Relaxed structures from a DFT study of an ordered monolayer of the carboxylic acid C3H6O2 (R-COOH → RCOO* + ½ H2, R = ethyl) on bare RuAl(110)

They can include metastable forms, forms that only their symmetry keeps from distorting, and reference structures, such as a clean host or a free molecule. Many lattices were held, and may come from another functional. Learned potentials proposed many of the starting structures, and made any amorphous part.

A slab (12 Al, 6 C, 10 H, 4 O and 12 Ru atoms), relaxed in rev-vdW-DF2 with the first 12 atoms held:
44
Lattice="8.9303 0 0 0 4.2098 0 0 0 30" pbc="T T F"
Al 1.488 0 1
Al 4.465 0 1
Al 7.442 0 1
Ru 0 2.105 1
Ru 2.977 2.105 1
Ru 5.954 2.105 1
Ru 0 0 3.105
Ru 2.977 0 3.105
Ru 5.954 0 3.105
Al 1.488 2.105 3.105
Al 4.465 2.105 3.105
Al 7.442 2.105 3.105
Al 1.523 0.001 5.168
Ru 2.954 2.108 5.224
Ru 5.976 2.099 5.23
Al 4.464 4.209 5.182
Al 7.408 4.208 5.163
Ru 8.929 2.104 5.287
Ru 8.922 4.209 7.152
Ru 5.955 0.013 7.317
Al 4.457 2.106 7.256
Ru 2.973 4.201 7.324
Al 1.498 2.109 7.541
Al 7.432 2.109 7.565
O 2.877 0.127 9.449
O 1.392 1.826 9.413
O 5.92 3.991 9.422
O 7.397 2.286 9.462
C 2.076 0.924 10.029
C 6.577 3.094 10.037
H 4.853 1.301 11.137
H 4.132 2.925 11.179
H 0.348 3.402 11.245
H 8.597 0.833 11.251
C 1.825 0.773 11.508
C 6.281 2.908 11.505
C 4.887 2.276 11.648
C 0.422 0.183 11.718
H 2.6 0.126 11.943
H 1.894 1.766 11.982
H 7.056 2.272 11.956
H 6.305 3.892 12.001
H 4.632 2.133 12.71
H 0.198 0.085 12.792

A slab (12 Al, 6 C, 10 H, 4 O and 12 Ru atoms), relaxed in rev-vdW-DF2 with the first 12 atoms held:
44
Lattice="-5.9535 4.2098 0 -2.9768 -4.2098 0 0 0 30" pbc="T T F"
Ru -2.977 -2.105 1
Al -7.442 0 1
Al -4.465 0 1
Al -1.488 0 1
Ru -5.954 2.105 1
Ru -2.977 2.105 1
Al -4.465 -2.105 3.105
Al -1.488 -2.105 3.105
Ru -5.954 0 3.105
Ru -2.977 0 3.105
Ru 0 0 3.105
Al -4.465 2.105 3.105
Ru -2.975 -2.097 5.191
Al -7.454 0.01 5.199
Al -4.456 0.001 5.206
Al -1.487 0.005 5.198
Ru -3.006 2.108 5.247
Ru -5.924 2.105 5.262
Al -4.446 -2.045 7.246
Ru -5.984 -0.016 7.316
Ru -2.904 -0.01 7.349
Al -7.457 2.059 7.262
Ru -0.071 0.025 7.35
Al -4.491 2.062 7.537
O -6.024 -0.226 9.429
O -2.608 -0.067 9.448
O -4.423 2.198 9.4
O -0.346 0.15 9.457
C -6.703 -1.131 10.012
C -1.475 -0.015 10.035
H -1.858 -2.351 11.404
C -6.648 -1.2 11.522
C -1.483 -0.207 11.538
H -3.319 -1.369 11.595
H -4.134 0.893 11.653
H -5.58 -1.243 11.801
C -2.271 -1.467 11.914
H -0.444 -0.256 11.89
H -7.004 -0.231 11.914
H -5.526 1.936 11.901
H -1.946 0.68 12.003
C -4.453 1.84 12.11
H -2.243 -1.639 13.001
H -4.311 1.785 13.201

A slab (12 Al, 6 C, 10 H, 4 O and 12 Ru atoms), relaxed in rev-vdW-DF2 with the first 12 atoms held:
44
Lattice="-5.9535 4.2098 0 -2.9768 -4.2098 0 0 0 30" pbc="T T F"
Ru -2.977 -2.105 1
Al -7.442 0 1
Al -4.465 0 1
Al -1.488 0 1
Ru -5.954 2.105 1
Ru -2.977 2.105 1
Al -4.465 -2.105 3.105
Al -1.488 -2.105 3.105
Ru -5.954 0 3.105
Ru -2.977 0 3.105
Ru 0 0 3.105
Al -4.465 2.105 3.105
Al -7.442 0.013 5.142
Ru -3.019 -2.117 5.228
Al -4.437 0.014 5.2
Al -1.513 -0.012 5.164
Ru -5.919 2.102 5.226
Ru -5.941 -2.082 5.319
Ru -2.974 -4.18 7.187
Al -1.497 -2.074 7.243
Ru -6.018 -0.012 7.252
Ru -2.96 0.031 7.328
Al -4.433 -2.089 7.622
Al -4.524 2.063 7.553
O -6.245 0.048 9.372
O -4.865 2.656 9.355
O -4.195 -2.038 9.502
O -3.068 -0.081 9.451
C -7.186 -0.597 9.926
C -3.649 -1.02 10.073
H -8.715 -0.004 11.229
H -7.001 1.89 11.152
C -7.627 -0.186 11.312
C -3.722 -0.965 11.581
H -4.795 -0.951 11.838
H -3.322 1.16 11.756
C -6.906 1.045 11.851
H -3.351 -1.928 11.968
H -1.902 0.143 12.012
H -5.83 0.862 11.973
H -4.549 3.154 11.985
C -2.984 0.213 12.201
H -7.317 1.34 12.829
H -3.146 0.248 13.29

A slab (8 Al, 3 C, 5 H, 2 O and 8 Ru atoms), relaxed in rev-vdW-DF2 with the first 8 atoms held:
26
Lattice="5.9535 0 0 0 4.2098 0 0 0 30" pbc="T T F"
Al 1.488 0 1
Al 4.465 0 1
Ru 0 2.105 1
Ru 2.977 2.105 1
Ru 0 0 3.105
Ru 2.977 0 3.105
Al 1.488 2.105 3.105
Al 4.465 2.105 3.105
Ru 2.986 2.104 5.212
Ru 5.944 2.104 5.212
Al 1.485 4.209 5.228
Al 4.468 4.209 5.22
Al 1.487 2.104 7.23
Al 4.467 2.104 7.316
Ru 0.033 4.208 7.405
Ru 2.945 4.208 7.388
O 0.358 0.007 9.498
O 2.636 0.011 9.476
C 1.504 0.026 10.067
C 1.514 0.059 11.583
H 3.186 1.431 11.836
H 0.709 0.744 11.9
H 1.195 3.266 11.926
H 3.645 3.934 11.887
C 2.864 0.438 12.186
H 2.803 0.458 13.284

A slab (8 Al, 3 C, 5 H, 2 O and 8 Ru atoms), relaxed in rev-vdW-DF2 with the first 8 atoms held:
26
Lattice="-2.9768 4.2098 0 -2.9768 -4.2098 0 0 0 30" pbc="T T F"
Ru -2.977 -2.105 1
Al -4.465 0 1
Al -1.488 0 1
Ru -2.977 2.105 1
Al -1.488 -2.105 3.105
Ru -2.977 0 3.105
Ru 0 0 3.105
Al -1.488 2.105 3.105
Ru -2.977 -2.11 5.213
Al -4.458 0 5.225
Al -1.496 0 5.228
Ru -2.978 2.109 5.212
Al -4.465 -2.033 7.283
Al -4.465 2.031 7.284
Ru -2.909 -0.001 7.4
Ru -0.064 -0.001 7.372
O -2.61 -0.005 9.493
O -0.337 -0.003 9.465
C -1.464 -0.007 10.063
C -1.453 -0.015 11.579
H -2.474 -3.317 11.879
H -2.028 -0.901 11.9
H -2.049 0.855 11.91
H -2.447 3.337 11.857
C -0.055 -0.002 12.19
H -0.115 -0.016 13.289

A slab (8 Al, 3 C, 5 H, 2 O and 8 Ru atoms), relaxed in rev-vdW-DF2 with the first 8 atoms held:
26
Lattice="-2.9768 4.2098 0 -2.9768 -4.2098 0 0 0 30" pbc="T T F"
Ru -2.977 -2.105 1
Al -4.465 0 1
Al -1.488 0 1
Ru -2.977 2.105 1
Al -1.488 -2.105 3.105
Ru -2.977 0 3.105
Ru 0 0 3.105
Al -1.488 2.105 3.105
Ru -2.946 -2.078 5.235
Al -4.501 -0.004 5.183
Al -1.455 0.03 5.18
Ru -3.01 2.101 5.244
Ru -2.971 -0.078 7.192
Al -1.489 2.049 7.3
Ru -5.924 -0.018 7.354
Al -4.422 2.089 7.588
O -4.222 1.712 9.436
O -5.7 0.004 9.479
C -4.851 0.76 10.04
H -2.585 -0.456 11.024
H -2.457 1.284 11.341
C -4.494 0.521 11.487
C -2.974 0.364 11.651
H -5.037 -0.371 11.833
H -4.848 1.385 12.077
H -2.72 0.15 12.701

A slab (20 Al, 6 C, 10 H, 4 O and 20 Ru atoms), relaxed in rev-vdW-DF2 with the first 20 atoms held:
60
Lattice="-8.9303 8.4196 0 -2.9768 -4.2098 0 0 0 30" pbc="T T F"
Ru -2.977 -2.105 1
Al -4.465 0 1
Al -1.488 0 1
Ru -8.93 2.105 1
Ru -5.954 2.105 1
Ru -2.977 2.105 1
Al -10.419 4.21 1
Al -7.442 4.21 1
Al -4.465 4.21 1
Ru -8.93 6.315 1
Al -4.465 -2.105 3.105
Al -1.488 -2.105 3.105
Ru -5.954 0 3.105
Ru -2.977 0 3.105
Ru 0 0 3.105
Al -7.442 2.105 3.105
Al -4.465 2.105 3.105
Ru -8.93 4.21 3.105
Ru -5.954 4.21 3.105
Al -7.442 6.315 3.105
Ru -2.985 -2.104 5.217
Al -7.413 0.011 5.246
Al -4.486 0.002 5.195
Al -1.469 0 5.193
Ru -8.929 2.105 5.214
Ru -5.94 2.122 5.209
Ru -2.969 2.105 5.216
Al -10.447 4.201 5.245
Al -7.443 4.21 5.221
Ru -8.946 6.298 5.209
Al -4.464 -2.107 7.347
Al -1.499 -2.081 7.299
Ru -2.977 -0.001 7.25
Al -4.455 2.074 7.292
Al -7.415 2.172 7.275
Al -7.47 6.237 7.265
Ru -5.967 0.008 7.449
Ru -11.894 4.201 7.444
Ru -9.002 4.188 7.374
Ru -5.884 4.228 7.37
O -6.359 0.037 9.533
O -9.237 4.004 9.466
O -11.51 4.061 9.514
O -5.655 4.289 9.462
C -10.364 3.94 10.068
C -4.537 4.244 10.083
H -7.453 5.665 11.174
C -10.353 3.612 11.544
H -9.038 6.42 11.455
C -4.608 4.171 11.593
H -5.293 2.105 11.727
H -6.605 3.306 11.655
C -7.984 6.428 11.766
H -9.314 3.657 11.904
H -6.573 -0.228 11.98
H -7.897 0.959 11.954
C -5.604 3.106 12.065
H -10.943 4.373 12.08
H -7.93 6.149 12.83
H -5.666 3.095 13.164

A slab (20 Al, 6 C, 10 H, 4 O and 20 Ru atoms), relaxed in rev-vdW-DF2 with the first 20 atoms held:
60
Lattice="-8.9303 8.4196 0 -2.9768 -4.2098 0 0 0 30" pbc="T T F"
Ru -2.977 -2.105 1
Al -4.465 0 1
Al -1.488 0 1
Ru -8.93 2.105 1
Ru -5.954 2.105 1
Ru -2.977 2.105 1
Al -10.419 4.21 1
Al -7.442 4.21 1
Al -4.465 4.21 1
Ru -8.93 6.315 1
Al -4.465 -2.105 3.105
Al -1.488 -2.105 3.105
Ru -5.954 0 3.105
Ru -2.977 0 3.105
Ru 0 0 3.105
Al -7.442 2.105 3.105
Al -4.465 2.105 3.105
Ru -8.93 4.21 3.105
Ru -5.954 4.21 3.105
Al -7.442 6.315 3.105
Ru -2.999 -2.113 5.238
Al -7.422 0.003 5.189
Al -4.501 0.002 5.213
Al -1.479 -0.007 5.204
Ru -8.927 2.105 5.209
Ru -5.958 2.116 5.214
Ru -2.965 2.09 5.241
Al -10.402 4.213 5.238
Al -7.463 4.21 5.194
Ru -8.919 6.32 5.198
Al -1.467 -2.056 7.246
Ru -3.003 0.055 7.248
Al -7.467 2.112 7.336
Al -4.463 2.138 7.322
Ru -5.96 4.194 7.253
Al -7.432 6.263 7.287
Ru -5.97 0.045 7.396
Ru -11.847 4.183 7.375
Ru -8.965 4.211 7.429
Al -4.445 -2.13 7.465
O -3.808 -1.374 9.157
O -5.615 -0.064 9.513
O -11.605 4.276 9.474
O -9.333 4.307 9.505
C -4.553 -0.616 9.918
C -10.477 4.366 10.071
H -2.127 0.425 10.622
H -3.378 1.672 10.902
C -4.055 -0.362 11.314
C -2.961 0.723 11.277
H -9.975 6.725 11.395
C -10.48 4.606 11.565
H -8.577 5.657 11.638
H -3.642 -1.299 11.718
H -4.899 -0.037 11.939
H -11.523 4.73 11.893
C -9.624 5.827 11.927
H -10.079 3.704 12.059
H -2.567 0.896 12.291
H -9.663 6.022 13.009

A slab (20 Al, 6 C, 10 H, 4 O and 20 Ru atoms), relaxed in rev-vdW-DF2 with the first 20 atoms held:
60
Lattice="2.9768 8.4196 0 -5.9535 4.2098 0 0 0 30" pbc="T T F"
Ru -2.977 2.105 1
Ru 0 2.105 1
Al -4.465 4.21 1
Al -1.488 4.21 1
Al 1.488 4.21 1
Ru -2.977 6.315 1
Ru 0 6.315 1
Al -1.488 8.42 1
Al 1.488 8.42 1
Ru -2.977 10.524 1
Ru 0 0 3.105
Al -1.488 2.105 3.105
Ru -2.977 4.21 3.105
Ru 0 4.21 3.105
Al -4.465 6.315 3.105
Al -1.488 6.315 3.105
Al 1.488 6.315 3.105
Ru -2.977 8.42 3.105
Ru 0 8.42 3.105
Al -1.488 10.524 3.105
Ru 0 2.103 5.207
Al -4.477 4.206 5.196
Al -1.476 4.212 5.196
Al 1.47 4.208 5.25
Ru -2.976 6.327 5.211
Ru -0.011 6.323 5.202
Al -1.486 8.419 5.236
Ru -2.968 10.514 5.202
Ru -0.001 10.512 5.21
Al 1.501 8.419 5.251
Al 1.486 6.314 7.217
Al -1.48 2.135 7.277
Ru -2.975 4.211 7.26
Al -4.475 6.284 7.28
Al -1.489 6.334 7.315
Al -1.486 10.507 7.314
Ru -3.028 8.419 7.386
Ru 0.051 8.418 7.401
Ru 0.008 4.214 7.462
Ru 2.966 8.414 7.451
O 0.393 4.272 9.534
O 0.316 8.325 9.495
O 2.59 8.369 9.524
O -3.286 8.537 9.475
C 1.445 8.352 10.093
C -4.405 8.522 10.087
C 1.411 8.348 11.608
C -4.366 8.533 11.601
H -2.715 9.937 11.845
H -5.366 4.065 11.937
H 1.201 7.307 11.916
H -4.645 7.515 11.929
H -2.226 8.237 11.852
H 0.53 8.933 11.917
H -0.105 1.488 11.988
H 0.772 4.978 11.95
C -3.011 8.932 12.182
C -0.286 0.438 12.263
H -3.049 8.929 13.282
H -0.362 0.377 13.359
